| Compound | System | Theory | Remark | Result |
|---|---|---|---|---|
| gaseous Ga(tBu) | name: (tert-butyl)gallium | ωB97M-V without VV10//ωB97X-D3(BJ) | - | molecular dipole moment 0.29 D |
| 2H-aluminium nitride | As_Al, charge +2, no free-carrier scattering, 1e20 defects/cm³ | PBEsol (partly with r2SCAN force constants) + T-matrix and Boltzmann transport | the same calculation in r2SCAN missed its lab check on dopants that give free carriers | average inverse relaxation time for phonon-defect scattering at 2 THz (mass term only) 0.51 ns⁻¹; average inverse relaxation time for phonon-defect scattering at 3 THz (mass term only) 3.6 ns⁻¹; average inverse relaxation time for phonon-defect scattering at 4 THz (mass term only) 20 ns⁻¹; average inverse relaxation time for phonon-defect scattering at 6 THz (mass term only) 150 ns⁻¹; average inverse relaxation time for phonon-defect scattering at 8 THz (mass term only) 60 ns⁻¹; average inverse relaxation time for phonon-defect scattering at 12 THz (mass term only) 51 ns⁻¹ |
| underdense amorphous InGaZnO4 of density 5.53 g/cm³ | O atom (bonded to 2 In and 1 Zn; 2.87 Å from the defect) at an O vacancy holding one H (charge +1; as H on metal; the missing O was bonded to 2 In and 1 Zn; nearest metals In at 2.1 Å, In at 2.1 Å, Zn at 2.7 Å, Zn at 3.6 Å and Zn at 3.6 Å) | LAK on r2SCAN geometries | such values missed their lab check; a learned potential made the glass | ¹⁷O NMR quadrupolar coupling parameter C_Q 3.79 MHz |
| amorphous In-Ga-Zn-O (In:Ga:Zn = 1:1:4) | O atom (bonded to 3 In and 1 Zn; 2.98 Å from the defect) at an O vacancy holding one H (charge +1; as H on metal; the missing O was bonded to 4 Zn; nearest metals Zn at 2.0 Å, Zn at 2.0 Å, Zn at 2.0 Å, Zn at 3.0 Å and Zn at 3.4 Å) | HSE06 on r2SCAN geometries | such values missed their lab check; a learned potential made the glass | ¹⁷O NMR quadrupolar coupling parameter C_Q 2.84 MHz |
| hydroxylated anatase TiO2(001), with 4.7 terminal OH per nm² | C atom (in C2H5Zn; bonded to 2 H, C and Zn) of the adsorbed product of the step O-H* + ZnEt2 → O-ZnEt* + C2H6, coverage 0.78 per nm² | r2SCAN ΔSCF on r2SCAN+rVV10 geometries | its lab check passed, but had no case like this; the real surface's full reconstruction is left out; the product may have lower forms | C 1s core-level binding energy (CLBE, from the surface's pre-adsorption vacuum level, aligned to one measured peak) 288.89 eV |
| otherwise H-saturated Si(110) | reaction Ge2H5* → GeH* + GeH4(g) (elimination from an adsorbed fragment; the group's GeH3 leaves with one of its own H atoms) at two bonded surface atoms (Ge-Ge2H5 and Ge-H), 1.25 nm² cell | ωB97M-V//r2SCAN+rVV10 with a CCSD(T) cluster correction | not checked against measurements; the products lie above the transition state; the saddle covers only part of the step | activation energy 1.57 eV; overall barrier height, largest energy difference between any state and a later, higher one, counting desorption 1.71 eV |
| the reaction CpH* → (Cp)* + H* on Si-terminated NiSi2(111) | - | harmonic transition-state theory on r2SCAN+rVV10//rev-vdW-DF2 | the same calculation in rev-vdW-DF2 missed its lab check on barriers | log10 of the forward rate coefficient in s⁻¹ at 200 °C 1.7; log10 of the forward rate coefficient in s⁻¹ at 300 °C 3.9; log10 of the forward rate coefficient in s⁻¹ at 400 °C 5.5; log10 kb (s⁻¹ per site, unit coverages) at 300 °C 4.3; log10 of the probability of reaction per surface impingement from the gas at 300 °C -0.6 |
| strontium–lanthanum neutral-atom pair in isolation | lowest electronic state found, positive if the La end is positive | scalar-relativistic r2SCAN | - | dipole moment at a separation of 1.4 Å 0.84 D; dipole moment at a separation of 1.5 Å 0.91 D; dipole moment at a separation of 1.6 Å 0.81 D; dipole moment at a separation of 1.8 Å 0.00 D; dipole moment at a separation of 2 Å -0.56 D; dipole moment at a separation of 2.2 Å -0.45 D |
| single phosphorus solute atom on a substitutional site 4.7 Å below the (111) surface of aluminum | - | rev-vdW-DF2 | this method missed its lab check on pure metals | E_form(P_Al) with respect to PH3(g) − 3/2 H2(g) and solid Al 0.08 eV |
| SiO2 on Si0.75Ge0.25(110) with the in-plane lattice parameter of the Si0.75Ge0.25 fixed to that of Si | Si dangling bond (backed by three Si, a centre of the Pb family) near the interface, 1.0 Å into the Si0.75Ge0.25 from interface 1 | TASK | one site in one model; the same calculation in HSE06 failed its lab check on Si and SiC | 0/-1 trap level above the Si0.75Ge0.25 valence band edge 0.39 eV |
| a-InGaO (In:Ga = 1:2) | Ga atom (bonded to 5 O; 2.04 Å from the defect) at an O vacancy (charge 0; the missing O was bonded to 1 In and 2 Ga; nearest metals Ga at 1.4 Å, Ga at 2.0 Å, In at 2.1 Å, Ga at 3.4 Å and Ga at 3.4 Å) | LAK on r2SCAN geometries | such values missed their lab check; a learned potential made the glass | ⁷¹Ga quadrupole coupling constant (C_Q) 25.4 MHz |
| pristine Si(001)(2×1) | gain peak (mostly the Si-H stretch of SiH bonded to three Si) in the infrared difference spectrum (after less before, reacting groups only, field normal to the surface, 20 cm-1 line width) of the step H2O(g) → OH* + H* (at the two atoms of one dimer (bare Si and bare Si)), 2.4 nm² cell | r2SCAN+rVV10 | not checked against measurements; this method's intensities are noisy on Si and Ge, and weak ones by twofold or more; the product may have lower forms | increase in IIR per cell, reported as one line of the same peak amplitude 14 km/mol |
| gaseous SiF(OH) | name: fluoro(hydroxo)silicon | ωB97M-V//ωB97X-D3(BJ) | not checked against measurements | ionization energy without geometry relaxation 10.53 eV; adiabatic IE 9.92 eV |
| reaction Mo(PhEt)2* → Mo(cyclo[C(CHCH3)CHCHCHCHCH])(PhEt)* + H* on Mo(321) | PhEt: ethylbenzene | optB88-vdW//rev-vdW-DF2 | this method puts whole depositions too far uphill; close to its periodic image, so may depend on the cell's size | ΔE_rxn (species adsorbed separately) -0.68 eV |
| hcp Ru(0001) / Ti-terminated C49 TiSi2(010) junction | listed from the bottom up, matched at 12:6 surface cells, strained by up to 1.8%, each crystal's close-packed rows turned from the last one's by 14° | DFT (r2SCAN) | an idealized interface | d_int between the lower Ru and the upper TiSi2 2.15 Å; nearest-neighbour Ru–Si distance from the lower Ru to the upper TiSi2 2.47 Å; nearest-neighbour Ru–Ti distance from the lower Ru to the upper TiSi2 2.39 Å |
| a-InZnO (In:Zn = 1:1) | O atom (bonded to 3 In; 2.49 Å from the defect) at interstitial H (charge +1; as a hydroxyl; nearest metals Zn at 2.5 Å, Zn at 2.5 Å, In at 2.8 Å, In at 2.9 Å and In at 3.1 Å) | DFT (r2SCAN) | not checked against measurements; a learned potential made the glass; without the cell's charged background, about 0.2 eV higher per unit of positive charge; with the core hole its sign may differ | initial-state O 1s core-level binding energy shift relative to the O average in the defect-free film 0.06 eV; initial-state O 1s core-level shift (CLS) from the same atom's binding energy in the pristine structure -0.17 eV |
| antipolar orthorhombic (Pbca) ZrO2 with Ge on 6.25% of the cation sites and uncompensated vacancies on 3.12% of the O sites | stress-free, one quasi-random Zr30Ge2O62 cell | r2SCAN+rVV10 | - | average effective coordination number of Ge 3.1; average bond distance of Ge to its bonded neighbors 1.991 Å; average effective coordination number of Zr 6.7; average bond distance of Zr to its bonded neighbors 2.143 Å; average effective coordination number of O 3.3; average bond distance of O to its bonded neighbors 2.136 Å |
| a-Si3N4 slab terminated by NH2 (4.3 nm⁻²) and NH (4.3 nm⁻²) | HfCl4 adsorbed on a full inhibitor layer of trichloro(propyl)silane (bound by Si(nPr)Cl3 + H* → SiC3H7Cl2* + HCl; 2.6 per nm²), 1.16 nm² cell | HSE06-D3(BJ)//r2SCAN+rVV10 | not checked against measurements; one patch of a glass that a learned potential made; the slab has a lower form | molecular adsorption energy, E(surface + molecule) − E(surface) − E(molecule) -0.76 eV |
| the reaction CFO* → CO* + F* on Rh(111) | - | r2SCAN+rVV10//rev-vdW-DF2 | the same calculation in rev-vdW-DF2 missed its lab check; the saddle is mainly another motion than the bond's breaking; the slab's lower magnetic state isn't used | transition-state energy relative to the adsorbed reactant 0.33 eV |
| gaseous HfF4(NCMe) | name: (acetonitrile)tetrafluorohafnium | binary-encounter-Bethe (BEB) theory on Hartree-Fock orbitals with an ωB97M-V threshold | not checked against measurements; its ionization threshold is unsure; Hartree-Fock's electronic state may differ from DFT's | rate coefficient for ionization by electron impact (Maxwell–Boltzmann distribution, k_BT_e = 2 eV) 3.7e-17 m³/s; rate coefficient for ionization by electron impact (Maxwell–Boltzmann distribution, k_BT_e = 3 eV) 6e-16 m³/s; rate coefficient for ionization by electron impact (Maxwell–Boltzmann distribution, k_BT_e = 5 eV) 6.7e-15 m³/s; rate coefficient for ionization by electron impact (Maxwell–Boltzmann distribution, k_BT_e = 10 eV) 5.3e-14 m³/s |
| gas-phase dissociation InMe2(NC4H8) → InMe(NC4H8) + CH3 | ligand: pyrrolidino | PBE0-D3(BJ)//ωB97X-D3(BJ) | not checked against measurements | 0 K bond dissociation energy 2.64 eV |
| Sb in place of one Al atom 2.7 Å below the Al-terminated γ-TiAl(110) surface | indices of the four-atom cell | BEEF-vdW on rescaled rev-vdW-DF2 geometries | the same calculation in rev-vdW-DF2 missed its lab check on pure metals | E_form(Sb_Al) with respect to SbH3(g) − 3/2 H2(g) and solid Al -0.91 eV; solute segregation energy (zero at the corresponding site 5.5 Å deep, negative where this site is more stable) 0.02 eV |
| Zr-substituted perovskite SrTiO3 (1 Zr on Ti sites per 4 formula units) | (001) film at -3% biaxial strain, space group P4, pseudocubic axes a ≤ b, single domain at 0 K and fixed strain | r2SCAN+rVV10 with PBEsol's Born charges and ε∞ | this method missed its lab check; for one orientation of the dopants; the cell is polar, so this may be a frozen ferroelectric's response; omits the quantum motion that keeps real SrTiO3 non-polar | ⟨εs⟩ 57.3; zero-frequency dielectric constant for E ⊥ film plane 40.6; static dielectric constant along a 65.6; total (electronic + ionic) dielectric constant along b 65.6; εc(0) 40.6 |
| C2H5 ligand loss (Al(Me-amd)(C2H5)* → Al(Me-amd)* + C2H5*) on RhAl(110) with mixed Al/Rh termination | Me-amd: N,N'-dimethylacetamidinate | harmonic transition-state theory on r2SCAN+rVV10//rev-vdW-DF2 | the same calculation in rev-vdW-DF2 missed its lab check on barriers | log10 of the forward rate coefficient in s⁻¹ at 200 °C 7.9; log10 of the forward rate coefficient in s⁻¹ at 300 °C 8.9; log10 of the forward rate coefficient in s⁻¹ at 400 °C 9.7; log10 kb (s⁻¹ per site, unit coverages) at 300 °C 7.7 |